Formula, Symmetry, Case, Method, Remark, Result
Ba2Pt3CuGe4, "P-4m2, No. 115", "neutral Ge-on-Pt antisite (5-fold site), 30-atom supercell", OFR2, -, density of states within about 0.4 eV of the Fermi level 0.485 states/eV per atom
Cd6ZnS7, "I-4m2, No. 119", "neutral S vacancy defect (site 3 of 4), 28-atom supercell, referenced to the pure elements", r²SCAN+D3(BJ)-ATM, -, formation energy 3.0 eV
Ga6Al2N3As5, "P1, No. 1", "substitutional O impurity at the N site (site 2 of 3), site fraction 1/6", TM, doubtful, net spin moment of the cell 0.190 μB; largest spin moment on one atom 0.007 μB
MgCd5Te6, R3, -, r2SCAN meta-GGA, -, lattice constant a 8.005 Å; lattice constant c 22.72 Å
fluorite-type PtAl2, -, "substitutional Li impurity at the Pt site, site fraction 1/16", r²SCAN+SOC, -, density of states within about 0.4 eV of the Fermi level 0.363 states/eV per atom
Ti3Zn2Ga (100), "Cmmm, No. 65", 7.9 Å slab, DFT-LDA, -, work function 4.1 eV
B5P2AsSb2 (100), "C2, No. 5", 7.7 Å slab, SCAN, -, computed smallest direct gap 0.392 eV
Y2Ga3Al3, "R-3m, No. 166", "neutral Al-on-Ga antisite, 32-atom supercell, referenced to the pure elements", DFT (PBEsol), -, formation energy 0.2 eV
ScAuGa (11-20), "P63/mmc, No. 194", 6.6 Å slab, HSE06 hybrid DFT, doubtful: it includes the strain energy of another functional's geometry, surface energy 1.6 J/m2
Y5CuGa4 (110), "P4/mmm, No. 123", 9.8 Å slab, r²SCAN+SOC, -, density of states within about 0.2 eV of the Fermi level 0.594 states/eV per atom
Zr4Co7Ge6, "Im-3m, No. 229", "neutral Ge-on-Co antisite (6-fold site), 34-atom supercell", r2SCAN meta-GGA, -, density of states within about 0.4 eV of the Fermi level 0.687 states/eV per atom
TiNbCo8Cu2, "Cm, No. 8", "substitutional Pd impurity at the Cu site (next to 12 Co, 3 Cu and 1 Nb), site fraction 1/6", MACE-MPA-0 (machine-learned potential), -, substitution energy -0.6 eV
PtPd12In3, "P4/mmm, No. 123", "neutral In vacancy defect (site 2 of 2), 32-atom supercell", r²SCAN-L, -, density of states within about 0.4 eV of the Fermi level 1.068 states/eV per atom
BaMgAsF, P4/nmm, "(100) surface, 8.7 Å film", r²SCAN+SOC, -, ionization energy 3.8 eV
K4NiO4, "C2/m, No. 12", -, DFT (PBEsol), -, density of states within about 0.4 eV of the Fermi level 0.650 states/eV per atom; spin polarisation near the Fermi level -84.59 %; largest spin moment on one atom 0.830 μB
In5As2Sb3 (010), "Cm, No. 8", 4.5 Å slab, DFT (PBEsol), -, surface energy 0.4 J/m2
Nb3Ru5B2, "P4/mbm, No. 127", "neutral B vacancy defect, 40-atom supercell, referenced to the pure elements", r2SCAN meta-GGA, -, formation energy 1.9 eV
BaSrIn (110), "F-43m, No. 216", 8.6 Å slab, mTASK, "doubtful: the run may have ended in a false, metastable or unconverged electronic or spin state", work function 2.0 eV
Ba3SiO5, "I4/mcm, No. 140", -, HSE06 hybrid DFT, -, computed widest gap near the Fermi level 5.012 eV; computed gap between filled and empty levels 5.012 eV
CdZn2SSe2, "Cm, No. 8", -, PET-MAD-S 1.6 (machine-learned potential), -, volume 24 Å³/atom
AgAuC2N2S2, Cc, -, HSE06 hybrid DFT, -, energy of mixing from AgCNS and AuCNS in the C2/c structure 1.507 meV/atom
V7WMo4Pd4, "I4mm, No. 107", -, r²SCAN+SOC, "doubtful: the average over energy may be far from the value at the Fermi level itself, and can even change the other way", density of states within about 0.4 eV of the Fermi level 0.702 states/eV per atom
SmCo2Ge2 (101), "I4/mmm, No. 139", 3.7 Å slab, DFT (PBEsol), -, work function 4.6 eV
HfTa2Nb3N6, "P-6m2, No. 187", "substitutional C impurity at the N site (next to 6 Nb), site fraction 1/24", r2SCAN meta-GGA, -, density of states within about 0.4 eV of the Fermi level 0.243 states/eV per atom